Computed values

When skippenite (Bi2TeSe2) (R-3m, No. 166) is calculated with r2SCAN+rVV10, the ratio of bulk to shear moduli (K/G) is 1.67, the longitudinal speed of sound is 2.80 km/s, the transverse wave speed c_T is 1.61 km/s, the Debye-averaged speed of sound is 1.79 km/s, the Debye temperature is 170 K and the glass limit of κ_lat is 0.34 W/m·K.
When MnCO3 (Pnma, No. 62) is calculated with r2SCAN+U, the ratio of bulk to shear moduli (K/G) is 2.55, the longitudinal speed of sound is 6.65 km/s, the transverse wave speed c_T is 3.37 km/s, the Debye-averaged speed of sound is 3.78 km/s, the Debye temperature is 512 K and the glass limit of κ_lat is 1.5 W/m·K.
When C9H7ClN2S2 (P21, No. 4) is calculated with r2SCAN+rVV10, the ratio of bulk to shear moduli (K/G) is 2.37, the longitudinal speed of sound is 3.20 km/s, the transverse wave speed c_T is 1.66 km/s, the Debye-averaged speed of sound is 1.86 km/s, the Debye temperature is 243 K and the glass limit of κ_lat is 0.70 W/m·K.
When MgCr2O2(PO4)2 (P1, No. 1) is calculated with r2SCAN+U, the ratio of bulk to shear moduli (K/G) is 1.73, the longitudinal speed of sound is 7.77 km/s, the transverse wave speed c_T is 4.44 km/s, the Debye-averaged speed of sound is 4.93 km/s, the Debye temperature is 660 K and the glass limit of κ_lat is 1.9 W/m·K.
We ran r2SCAN+rVV10 on C8H6ClN3O (P-1, No. 2) and found that its ratio of bulk to shear moduli (K/G) is 2.64, its longitudinal speed of sound is 3.67 km/s, its transverse wave speed c_T is 1.84 km/s, its Debye-averaged speed of sound is 2.07 km/s, its Debye temperature is 284 K and its glass limit of κ_lat is 0.87 W/m·K.
We ran r2SCAN+U on GaAlV2O6 (R3) and found that its ratio of bulk to shear moduli (K/G) is 2.85, its longitudinal speed of sound is 8.14 km/s, its transverse wave speed c_T is 3.98 km/s, its Debye-averaged speed of sound is 4.47 km/s, its Debye temperature is 625 K and its glass limit of κ_lat is 2.0 W/m·K.
We ran DFT-r2SCAN on Cd4SiS6 (Cc, No. 9) and found that its ratio of bulk to shear moduli (K/G) is 2.19, its longitudinal speed of sound is 3.95 km/s, its transverse wave speed c_T is 2.11 km/s, its Debye-averaged speed of sound is 2.36 km/s, its Debye temperature is 245 K and its glass limit of κ_lat is 0.56 W/m·K.
We ran DFT-r2SCAN on Ba4Ag3Au (Pm, No. 6) (remark: metallic, and in good metals electrons carry most of the heat) and found that its ratio of bulk to shear moduli (K/G) is 2.13, its longitudinal speed of sound is 2.60 km/s, its transverse wave speed c_T is 1.40 km/s, its Debye-averaged speed of sound is 1.56 km/s, its Debye temperature is 141 K and its glass limit of κ_lat is 0.28 W/m·K.
When La5Al2Bi (I4/mcm, No. 140) is calculated with DFT-r2SCAN (remark: metallic, and in good metals electrons carry most of the heat), the ratio of bulk to shear moduli (K/G) is 2.35, the longitudinal speed of sound is 3.33 km/s, the transverse wave speed c_T is 1.74 km/s, the Debye-averaged speed of sound is 1.94 km/s, the Debye temperature is 182 K and the glass limit of κ_lat is 0.37 W/m·K.
We ran DFT-r2SCAN on TaMo (P4/nmm, No. 129) (remark: metallic, and in good metals electrons carry most of the heat) and found that its ratio of bulk to shear moduli (K/G) is 2.84, its longitudinal speed of sound is 5.04 km/s, its transverse wave speed c_T is 2.47 km/s, its Debye-averaged speed of sound is 2.77 km/s, its Debye temperature is 323 K and its glass limit of κ_lat is 0.85 W/m·K.
When Zr3Rh2Cu (Cmmm, No. 65) is calculated with DFT-r2SCAN (remark: metallic, and in good metals electrons carry most of the heat), the ratio of bulk to shear moduli (K/G) is 4.10, the longitudinal speed of sound is 4.95 km/s, the transverse wave speed c_T is 2.12 km/s, the Debye-averaged speed of sound is 2.40 km/s, the Debye temperature is 275 K and the glass limit of κ_lat is 0.76 W/m·K.
When TbAu3Al7 (R-3c, No. 167) is calculated with DFT-r2SCAN (remark: metallic, and in good metals electrons carry most of the heat), the ratio of bulk to shear moduli (K/G) is 1.62, the longitudinal speed of sound is 5.12 km/s, the transverse wave speed c_T is 2.98 km/s, the Debye-averaged speed of sound is 3.31 km/s, the Debye temperature is 377 K and the glass limit of κ_lat is 0.90 W/m·K.